Simulation summary

At the LDA level, In4Ga2Te3Se3 (Cm) shows an electron band mass of 0.10 m_e.